Computed values

At the DFT-r2SCAN level, a Ga₃Be/a-HfO₂ gate stack (remark: a learned potential made the glass) shows a separated-electrode WF of 4.149 eV and a work per unit area to separate the interface without relaxation of 1.794 J/m^2.
At the DFT-r2SCAN level, a largely disordered Sc₃Nb/a-Al₂O₃ gate stack, with 2 interfacial O atoms per nm² (remark: a learned potential made the glass) shows a separated-electrode WF of 3.159 eV and a work per unit area to separate the interface without relaxation of 4.529 J/m^2.
According to DFT-r2SCAN, FeSb on amorphous HfSiO4 (remark: a learned potential made the glass) has a separated-electrode WF of 4.430 eV and a work per unit area to separate the interface without relaxation of 0.169 J/m^2.
According to DFT-r2SCAN, a Nb₃Ba/a-Al₂O₃ gate stack (remark: a learned potential made the glass) has a separated-electrode WF of 2.272 eV and a work per unit area to separate the interface without relaxation of 1.969 J/m^2.
At the DFT-r2SCAN level, a crystalline CuPt/a-ZrO₂ gate stack, with 4.5 interfacial O atoms per nm² (remark: a learned potential made the glass) shows a separated-electrode WF of 6.242 eV and a work per unit area to separate the interface without relaxation of 2.025 J/m^2.
According to DFT-r2SCAN, a crystalline Ta₃HfN₄/a-HfSiO₄ gate stack (remark: a learned potential made the glass) has a separated-electrode WF of 4.622 eV and a work per unit area to separate the interface without relaxation of 0.795 J/m^2.
According to DFT-r2SCAN, a crystalline NbTaN₂/a-HfO₂ gate stack, with 2 interfacial O atoms per nm² (remark: a learned potential made the glass) has a separated-electrode WF of 5.047 eV and a work per unit area to separate the interface without relaxation of 3.906 J/m^2.
According to DFT-r2SCAN, crystalline HfNbN2 on amorphous HfSiO4 with 4.5 O/nm² between them (remark: a learned potential made the glass) has a separated-electrode WF of 4.888 eV.
According to DFT-r2SCAN, a crystalline IrV/a-HfSiO₄ gate stack, with 2 interfacial O atoms per nm² (remark: a learned potential made the glass) has a separated-electrode WF of 4.930 eV and a work per unit area to separate the interface without relaxation of 2.040 J/m^2.
At the DFT-r2SCAN level, a crystalline NiRe/a-ZrO₂ gate stack, with 2 interfacial O atoms per nm² (remark: a learned potential made the glass) shows a separated-electrode WF of 5.318 eV and a work per unit area to separate the interface without relaxation of 2.311 J/m^2.
According to DFT-r2SCAN, crystalline Hf3WN4 on amorphous HfO2 with 4.5 O/nm² between them (remark: a learned potential made the glass) has a separated-electrode WF of 5.493 eV.
At the DFT-r2SCAN level, a Ca₃Pb/a-HfO₂ gate stack (remark: a learned potential made the glass) shows a separated-electrode WF of 2.835 eV.
At the DFT-r2SCAN level, a Mo₃Ti/a-ZrO₂ gate stack (remark: a learned potential made the glass) shows a separated-electrode WF of 3.906 eV and a work per unit area to separate the interface without relaxation of 3.327 J/m^2.
According to DFT-r2SCAN, a crystalline CuRu/a-ZrO₂ gate stack, with 4.5 interfacial O atoms per nm² (remark: a learned potential made the glass) has a separated-electrode WF of 5.937 eV and a work per unit area to separate the interface without relaxation of 2.224 J/m^2.
According to DFT-r2SCAN, a crystalline Nb₃YN₄/a-ZrO₂ gate stack, with 4.5 interfacial O atoms per nm² (remark: a learned potential made the glass) has a separated-electrode WF of 5.118 eV.
At the DFT-r2SCAN level, Sn3Ru on amorphous Al2O3 (remark: a learned potential made the glass) shows a separated-electrode WF of 4.355 eV and a work per unit area to separate the interface without relaxation of 0.358 J/m^2.
According to DFT-r2SCAN, a largely disordered Cr₃Sr/a-Al₂O₃ gate stack, with 2 interfacial O atoms per nm² (remark: a learned potential made the glass) has a separated-electrode WF of 2.691 eV and a work per unit area to separate the interface without relaxation of 3.166 J/m^2.
At the DFT-r2SCAN level, a PtTa/a-HfO₂ gate stack (remark: a learned potential made the glass) shows a separated-electrode WF of 4.263 eV and a work per unit area to separate the interface without relaxation of 3.056 J/m^2.
According to DFT-r2SCAN, an Ir₃Sb/a-HfSiO₄ gate stack (remark: a learned potential made the glass) has a separated-electrode WF of 4.559 eV and a work per unit area to separate the interface without relaxation of 0.290 J/m^2.
According to DFT-r2SCAN, CoOs on amorphous HfO2 (remark: a learned potential made the glass) has a separated-electrode WF of 4.732 eV and a work per unit area to separate the interface without relaxation of 2.420 J/m^2.
At the DFT-r2SCAN level, an Y/a-HfO₂ gate stack (remark: a learned potential made the glass) shows a separated-electrode WF of 3.078 eV.
According to DFT-r2SCAN, a crystalline Zr₃VN₄/a-ZrO₂ gate stack (remark: a learned potential made the glass) has a separated-electrode WF of 2.512 eV and a work per unit area to separate the interface without relaxation of 2.613 J/m^2.
According to DFT-r2SCAN, a crystalline Zr/a-HfO₂ gate stack, with 2 interfacial O atoms per nm² (remark: a learned potential made the glass) has a separated-electrode WF of 3.765 eV and a work per unit area to separate the interface without relaxation of 3.963 J/m^2.
According to DFT-r2SCAN, a crystalline V₃TiN₄/a-ZrO₂ gate stack, with 7 interfacial O atoms per nm² (remark: a learned potential made the glass) has a separated-electrode WF of 5.804 eV.